Relaxed structures from a DFT study of SiHMe3 adsorbed on fluorinated bixbyite Y2O3(111), with 3.1 bridging F per nm²

They can include metastable forms and reference structures, such as a clean host or a free molecule. Learned potentials proposed many of the starting structures, and made any amorphous part.

A slab (C3F12H10O66SiY48), relaxed in r2SCAN+rVV10 with the first 43 atoms held:
140
Lattice="14.9658 0 0 -7.4829 12.9608 0 0 0 30" pbc="T T F"
F 4.047 0.017 5.001
F 12.923 3.493 5
F 5.474 9.456 5.006
F 0.049 6.609 5.212
F -1.782 9.61 5.212
F 1.732 9.696 5.212
O 3.622 6.319 5.573
O -3.82 6.661 5.574
O 0.197 12.935 5.573
O 10.936 0.109 5.799
O 9.258 3.16 5.781
O 2.113 3.43 5.799
O 5.593 3.358 5.781
O 7.597 6.435 5.781
O 9.4 9.412 5.8
Y -1.974 5.538 6.064
Y 3.67 8.479 6.064
Y -1.698 11.896 6.064
Y 3.773 2.04 6.223
Y 7.346 2.067 6.154
Y 11.31 2.242 6.223
Y 9.499 5.325 6.154
Y 5.602 5.561 6.154
Y 7.366 8.671 6.223
Y 0 8.637 6.348
Y 1.764 5.469 6.401
Y -3.626 8.694 6.401
Y 1.86 11.75 6.401
Y 0.272 2.369 6.498
Y -5.563 11.536 6.499
Y 5.291 12.004 6.497
O 1.866 0.789 6.745
O 13.347 1.215 6.743
O 7.237 10.947 6.746
O 5.519 0.789 7.097
O 11.52 4.381 7.097
O -0.263 4.499 7.071
O 5.409 7.783 7.095
O 3.713 10.479 7.072
O -3.451 10.934 7.072
O -1.658 7.551 7.281
O 1.77 7.746 7.28
O -0.112 10.617 7.281
O 7.581 2.32 8.294
O 5.704 5.231 8.293
O 9.163 5.401 8.294
O 11.047 1.95 8.458
O 3.65 2.414 8.458
O 7.75 8.589 8.457
O 2.033 5.141 8.615
O -4.045 8.626 8.615
O 2.011 12.147 8.616
O 0.252 2.146 8.724
O -5.747 11.665 8.725
O 5.495 12.101 8.724
Y 2.118 0.929 9.102
Y 13.1 1.365 9.101
Y 7.231 10.659 9.102
Y 5.637 1.33 9.186
Y 10.993 4.212 9.186
Y 5.818 7.41 9.185
Y 0.004 4.325 9.311
Y 7.482 4.318 9.344
Y -3.737 10.79 9.312
Y 3.731 10.798 9.311
Y 9.152 1.233 9.441
Y 3.977 4.414 9.441
Y 9.319 7.306 9.441
Y 1.876 7.257 9.503
Y -2.135 7.703 9.503
Y 0.258 10.953 9.503
O -0.261 6.499 9.88
O 1.982 9.481 9.881
O -1.722 9.932 9.881
O 4.031 0.002 10.004
O 12.946 3.486 10.003
O 5.471 9.464 10.003
O 7.219 0.071 10.158
O 11.291 6.212 10.158
O 3.937 6.669 10.157
O 5.794 3.218 10.367
O 9.28 3.405 10.367
O 7.374 6.33 10.367
O 13.195 0.882 11.333
O 1.652 1.088 11.334
O 7.601 10.982 11.334
O 9.577 0.867 11.522
O 3.447 4.229 11.521
O 9.423 7.856 11.521
O 0.279 4.182 11.558
O -3.998 10.624 11.558
O 3.719 11.107 11.558
O 1.65 7.364 11.815
O -1.928 7.845 11.816
O 0.277 10.703 11.816
Y -0.297 6.31 12.107
Y 2.164 9.545 12.107
Y -1.868 10.059 12.108
Y -1.751 3.175 12.21
Y 5.605 9.853 12.21
Y -3.856 12.885 12.211
Y 7.483 12.958 12.261
Y 3.668 6.363 12.392
Y -3.805 6.599 12.392
Y 0.136 12.951 12.393
Y 9.371 3.074 12.516
Y 5.462 3.303 12.516
Y 7.615 6.575 12.516
Y 11.304 0.165 12.555
Y 1.977 3.084 12.555
Y 9.167 9.702 12.555
O -2.118 5.219 12.817
O 4.019 8.513 12.817
O -1.902 12.181 12.817
O 7.373 2.207 12.879
O 9.365 5.278 12.879
O 5.71 5.468 12.879
O 3.815 1.951 13.061
O 11.366 2.324 13.06
O 7.267 8.677 13.061
F -0.05 2.035 13.403
H 0.006 8.636 13.443
F 5.742 11.897 13.403
F -5.694 11.982 13.403
F 2.158 5.097 13.689
F -4.146 8.539 13.688
F 1.988 12.274 13.687
H -1.06 6.382 15.041
Si 0.001 8.638 14.951
H -1.422 10.684 15.035
H 0.716 6.262 15.1
H 2.485 8.846 15.054
H -2.415 9.207 15.095
H 1.702 10.445 15.101
C -0.149 6.844 15.438
C 1.627 9.406 15.443
C -1.479 9.664 15.433
H -0.194 6.745 16.526
H 1.729 9.421 16.532
H -1.544 9.755 16.521

A slab (C3F12H10O66SiY48), relaxed in r2SCAN+rVV10 with the first 43 atoms held:
140
Lattice="14.9658 0 0 -7.4829 12.9608 0 0 0 30" pbc="T T F"
F 4.047 0.017 5.001
F 12.923 3.493 5
F 5.474 9.456 5.006
F 0.049 6.609 5.212
F -1.782 9.61 5.212
F 1.732 9.696 5.212
O 3.622 6.319 5.573
O -3.82 6.661 5.574
O 0.197 12.935 5.573
O 10.936 0.109 5.799
O 9.258 3.16 5.781
O 2.113 3.43 5.799
O 5.593 3.358 5.781
O 7.597 6.435 5.781
O 9.4 9.412 5.8
Y -1.974 5.538 6.064
Y 3.67 8.479 6.064
Y -1.698 11.896 6.064
Y 3.773 2.04 6.223
Y 7.346 2.067 6.154
Y 11.31 2.242 6.223
Y 9.499 5.325 6.154
Y 5.602 5.561 6.154
Y 7.366 8.671 6.223
Y 0 8.637 6.348
Y 1.764 5.469 6.401
Y -3.626 8.694 6.401
Y 1.86 11.75 6.401
Y 0.272 2.369 6.498
Y -5.563 11.536 6.499
Y 5.291 12.004 6.497
O 1.866 0.789 6.745
O 13.347 1.215 6.743
O 7.237 10.947 6.746
O 5.519 0.789 7.097
O 11.52 4.381 7.097
O -0.263 4.499 7.071
O 5.409 7.783 7.095
O 3.713 10.479 7.072
O -3.451 10.934 7.072
O -1.658 7.551 7.281
O 1.77 7.746 7.28
O -0.112 10.617 7.281
O 7.581 2.32 8.294
O 5.704 5.231 8.293
O 9.163 5.402 8.294
O 11.047 1.95 8.458
O 3.65 2.414 8.458
O 7.75 8.589 8.458
O 2.033 5.141 8.615
O -4.045 8.626 8.615
O 2.011 12.147 8.616
O 0.252 2.146 8.724
O -5.747 11.665 8.725
O 5.495 12.101 8.724
Y 2.118 0.929 9.102
Y 13.1 1.365 9.101
Y 7.231 10.659 9.102
Y 5.637 1.33 9.186
Y 10.993 4.212 9.186
Y 5.818 7.41 9.185
Y 0.004 4.325 9.311
Y 7.483 4.318 9.344
Y -3.736 10.79 9.312
Y 3.731 10.799 9.312
Y 9.152 1.233 9.441
Y 3.977 4.414 9.441
Y 9.319 7.306 9.441
Y 1.876 7.256 9.502
Y -2.135 7.703 9.503
Y 0.258 10.953 9.503
O -0.261 6.499 9.88
O 1.982 9.481 9.88
O -1.722 9.933 9.881
O 4.031 0.002 10.004
O 12.946 3.486 10.003
O 5.471 9.465 10.003
O 7.219 0.071 10.158
O 11.291 6.212 10.158
O 3.937 6.668 10.157
O 5.794 3.218 10.367
O 9.279 3.405 10.367
O 7.374 6.331 10.367
O 13.195 0.883 11.333
O 1.652 1.087 11.334
O 7.601 10.982 11.334
O 9.577 0.868 11.521
O 3.447 4.229 11.521
O 9.423 7.857 11.522
O 0.279 4.181 11.557
O -3.999 10.624 11.558
O 3.718 11.107 11.559
O 1.65 7.364 11.815
O -1.928 7.845 11.815
O 0.278 10.703 11.818
Y -0.297 6.309 12.107
Y 2.165 9.543 12.107
Y -1.868 10.059 12.108
Y -1.751 3.175 12.209
Y 5.606 9.853 12.21
Y -3.855 12.885 12.21
Y 7.482 12.958 12.261
Y 3.667 6.362 12.392
Y -3.804 6.599 12.392
Y 0.136 12.952 12.393
Y 9.372 3.075 12.516
Y 5.461 3.303 12.516
Y 7.614 6.575 12.516
Y 11.303 0.167 12.555
Y 1.976 3.084 12.555
Y 9.168 9.703 12.556
O -2.118 5.219 12.816
O 4.02 8.511 12.816
O -1.902 12.181 12.816
O 7.373 2.207 12.879
O 9.365 5.278 12.879
O 5.709 5.467 12.879
O 3.814 1.951 13.061
O 11.366 2.325 13.06
O 7.267 8.677 13.061
F -0.049 2.035 13.403
H -0.007 8.629 13.442
F 5.742 11.897 13.403
F -5.694 11.982 13.404
F 2.154 5.098 13.687
F -4.142 8.541 13.687
F 1.987 12.286 13.691
Si 0.003 8.637 14.951
H 2.488 8.841 15.023
H -1.415 10.687 15.043
H 0.716 6.26 15.107
H -1.06 6.384 15.064
H -2.41 9.212 15.112
H 1.708 10.443 15.072
C -0.144 6.846 15.449
C 1.636 9.405 15.42
C -1.47 9.668 15.443
H -0.179 6.755 16.538
H 1.753 9.427 16.506
H -1.526 9.761 16.531

A slab (C3F12H10O66SiY48), relaxed in r2SCAN+rVV10 with the first 43 atoms held:
140
Lattice="14.9658 0 0 -7.4829 12.9608 0 0 0 30" pbc="T T F"
F 4.047 0.017 5.001
F 12.923 3.493 5
F 5.474 9.456 5.006
F 0.049 6.609 5.212
F -1.782 9.61 5.212
F 1.732 9.696 5.212
O 3.622 6.319 5.573
O -3.82 6.661 5.574
O 0.197 12.935 5.573
O 10.936 0.109 5.799
O 9.258 3.16 5.781
O 2.113 3.43 5.799
O 5.593 3.358 5.781
O 7.597 6.435 5.781
O 9.4 9.412 5.8
Y -1.974 5.538 6.064
Y 3.67 8.479 6.064
Y -1.698 11.896 6.064
Y 3.773 2.04 6.223
Y 7.346 2.067 6.154
Y 11.31 2.242 6.223
Y 9.499 5.325 6.154
Y 5.602 5.561 6.154
Y 7.366 8.671 6.223
Y 0 8.637 6.348
Y 1.764 5.469 6.401
Y -3.626 8.694 6.401
Y 1.86 11.75 6.401
Y 0.272 2.369 6.498
Y -5.563 11.536 6.499
Y 5.291 12.004 6.497
O 1.866 0.789 6.745
O 13.347 1.215 6.743
O 7.237 10.947 6.746
O 5.519 0.789 7.097
O 11.52 4.381 7.097
O -0.263 4.499 7.071
O 5.409 7.783 7.095
O 3.713 10.479 7.072
O -3.451 10.934 7.072
O -1.658 7.551 7.281
O 1.77 7.746 7.28
O -0.112 10.617 7.281
O 7.581 2.32 8.294
O 5.704 5.231 8.293
O 9.163 5.402 8.294
O 11.048 1.95 8.458
O 3.65 2.414 8.458
O 7.75 8.589 8.457
O 2.033 5.141 8.615
O -4.045 8.626 8.615
O 2.011 12.147 8.616
O 0.252 2.146 8.724
O -5.747 11.665 8.725
O 5.495 12.101 8.724
Y 2.118 0.929 9.102
Y 13.1 1.365 9.101
Y 7.231 10.659 9.102
Y 5.637 1.33 9.186
Y 10.993 4.212 9.186
Y 5.818 7.41 9.185
Y 0.004 4.325 9.311
Y 7.483 4.318 9.344
Y -3.737 10.79 9.312
Y 3.731 10.798 9.311
Y 9.152 1.233 9.441
Y 3.977 4.414 9.441
Y 9.319 7.306 9.441
Y 1.876 7.257 9.502
Y -2.135 7.703 9.503
Y 0.258 10.954 9.503
O -0.261 6.499 9.88
O 1.982 9.481 9.88
O -1.722 9.932 9.881
O 4.031 0.002 10.004
O 12.946 3.485 10.003
O 5.471 9.464 10.003
O 7.219 0.072 10.158
O 11.291 6.212 10.158
O 3.937 6.669 10.157
O 5.794 3.218 10.367
O 9.28 3.405 10.367
O 7.374 6.331 10.367
O 13.195 0.883 11.333
O 1.652 1.088 11.334
O 7.601 10.982 11.334
O 9.577 0.868 11.521
O 3.447 4.229 11.521
O 9.423 7.857 11.521
O 0.279 4.182 11.558
O -3.998 10.624 11.559
O 3.719 11.107 11.559
O 1.65 7.364 11.815
O -1.928 7.845 11.816
O 0.278 10.704 11.816
Y -0.297 6.309 12.107
Y 2.164 9.544 12.107
Y -1.867 10.059 12.107
Y -1.751 3.175 12.209
Y 5.605 9.853 12.21
Y -3.855 12.885 12.21
Y 7.483 12.958 12.261
Y 3.667 6.362 12.392
Y -3.805 6.599 12.392
Y 0.136 12.952 12.393
Y 9.372 3.075 12.516
Y 5.462 3.303 12.516
Y 7.615 6.575 12.516
Y 11.304 0.166 12.555
Y 1.976 3.084 12.555
Y 9.168 9.703 12.555
O -2.119 5.219 12.816
O 4.019 8.512 12.816
O -1.902 12.182 12.816
O 7.373 2.208 12.879
O 9.365 5.278 12.879
O 5.71 5.467 12.879
O 3.815 1.951 13.061
O 11.366 2.325 13.06
O 7.267 8.677 13.061
F -0.049 2.035 13.403
H 0.002 8.637 13.44
F 5.742 11.897 13.403
F -5.694 11.982 13.404
F 2.157 5.097 13.688
F -4.147 8.539 13.689
F 1.987 12.279 13.689
Si 0 8.641 14.949
H -1.067 6.388 15.044
H 2.485 8.847 15.043
H -1.42 10.691 15.034
H 0.709 6.263 15.101
H -2.415 9.214 15.092
H 1.703 10.446 15.095
C -0.153 6.848 15.439
C 1.629 9.407 15.436
C -1.478 9.67 15.431
H -0.197 6.751 16.527
H 1.735 9.421 16.524
H -1.543 9.76 16.518

A slab (C3F12H10O66SiY48), relaxed in r2SCAN+rVV10 with the first 43 atoms held:
140
Lattice="14.9658 0 0 -7.4829 12.9608 0 0 0 30" pbc="T T F"
F 4.047 0.017 5.001
F 12.923 3.493 5
F 5.474 9.456 5.006
F 0.049 6.609 5.212
F -1.782 9.61 5.212
F 1.732 9.696 5.212
O 3.622 6.319 5.573
O -3.82 6.661 5.574
O 0.197 12.935 5.573
O 10.936 0.109 5.799
O 9.258 3.16 5.781
O 2.113 3.43 5.799
O 5.593 3.358 5.781
O 7.597 6.435 5.781
O 9.4 9.412 5.8
Y -1.974 5.538 6.064
Y 3.67 8.479 6.064
Y -1.698 11.896 6.064
Y 3.773 2.04 6.223
Y 7.346 2.067 6.154
Y 11.31 2.242 6.223
Y 9.499 5.325 6.154
Y 5.602 5.561 6.154
Y 7.366 8.671 6.223
Y 0 8.637 6.348
Y 1.764 5.469 6.401
Y -3.626 8.694 6.401
Y 1.86 11.75 6.401
Y 0.272 2.369 6.498
Y -5.563 11.536 6.499
Y 5.291 12.004 6.497
O 1.866 0.789 6.745
O 13.347 1.215 6.743
O 7.237 10.947 6.746
O 5.519 0.789 7.097
O 11.52 4.381 7.097
O -0.263 4.499 7.071
O 5.409 7.783 7.095
O 3.713 10.479 7.072
O -3.451 10.934 7.072
O -1.658 7.551 7.281
O 1.77 7.746 7.28
O -0.112 10.617 7.281
O 7.587 2.326 8.308
O 5.715 5.24 8.31
O 9.171 5.398 8.307
O 11.03 1.953 8.469
O 3.653 2.427 8.463
O 7.762 8.579 8.468
O 2.048 5.146 8.612
O -4.033 8.601 8.609
O 1.984 12.154 8.608
O 0.249 2.138 8.715
O -5.754 11.674 8.71
O 5.487 12.106 8.713
Y 2.117 0.928 9.096
Y 13.097 1.36 9.095
Y 7.232 10.664 9.103
Y 5.629 1.335 9.19
Y 10.996 4.219 9.197
Y 5.849 7.411 9.199
Y 0.01 4.316 9.289
Y -3.76 10.78 9.309
Y 3.716 10.801 9.276
Y 9.139 1.217 9.443
Y 7.484 4.333 9.372
Y 3.979 4.427 9.461
Y 1.883 7.275 9.501
Y 9.341 7.303 9.462
Y -2.105 7.683 9.505
Y 0.216 10.93 9.507
O -0.222 6.476 9.872
O 1.959 9.504 9.867
O -1.76 9.909 9.881
O 4.026 0.01 9.992
O 12.941 3.48 9.987
O 5.449 9.47 9.95
O 7.204 0.051 10.168
O 11.32 6.206 10.221
O 3.944 6.685 10.172
O 5.789 3.227 10.38
O 9.28 3.432 10.426
O 7.419 6.333 10.436
O 13.191 0.878 11.325
O 1.649 1.099 11.332
O 7.565 11.019 11.311
O 9.546 0.847 11.546
O 0.27 4.12 11.506
O 9.53 7.85 11.529
O -4.088 10.664 11.511
O 3.712 11.144 11.489
O 3.452 4.266 11.56
O 1.638 7.438 11.821
O -1.801 7.801 11.812
O 0.208 10.64 11.847
Y -0.201 6.231 12.108
Y 2.16 9.612 12.096
Y 5.581 9.906 12.138
Y -1.987 10.038 12.131
Y -1.755 3.162 12.186
Y -3.893 12.887 12.196
Y 7.487 12.946 12.26
Y 3.665 6.424 12.397
Y 0.081 12.872 12.398
Y 11.324 0.13 12.539
Y 9.346 2.897 12.51
Y 1.959 3.084 12.546
Y 5.444 3.327 12.524
Y -3.657 6.747 12.466
Y 7.646 6.682 12.628
Y 9.222 9.617 12.676
O -2.093 5.213 12.823
O 3.999 8.568 12.8
O -1.952 12.163 12.805
O 7.326 2.145 12.881
O 5.72 5.505 12.916
O 7.184 8.718 12.893
O 11.374 2.282 13.049
O 3.8 1.968 13.059
O 9.393 5.136 13.254
F -0.058 2.047 13.4
F 5.716 11.911 13.401
F -5.713 11.972 13.42
F 1.89 5.21 13.547
F -3.528 8.941 13.485
F 2.01 12.092 13.591
H 9.313 7.708 13.951
Si 9.42 5.102 14.927
H 8.495 2.755 15.132
H -3.098 5.399 15.126
H 10.286 2.747 15.151
H 6.952 5.456 15.182
C 9.392 3.296 15.463
H -3.943 6.939 15.472
C 7.861 5.854 15.649
C 10.991 5.854 15.6
H 7.838 6.944 15.591
H 9.368 3.269 16.556
H 7.806 5.582 16.707
H 11.063 5.652 16.672
